Calculated properties

TaSnS3Te in P3m1 was studied in PBE+D3(BJ), where its enthalpy of formation equals -0.5 eV per atom. Within DFT-PBE, sodium tantalum niobium oxide (Na2TaNbO6) in No. 146 is found to have an enthalpy of formation of -2.6 eV per atom. Within DFT (LDA), the Cu-Au-Ag-Sn compound Cu4AuAgSn4 in No. 6 is found to have an enthalpy of formation of 0.0 eV per atom. lanthanum copper iodide (La2Cu2I) in No. 187 was studied in PET-OMat-S (machine-learned potential), where its enthalpy of formation equals -0.7 eV per atom.